Simulation summary

CaH2O2, sheet, +1.5% biaxial strain in its plane by HSE06@PBE => calculated band-gap energy 5.35 eV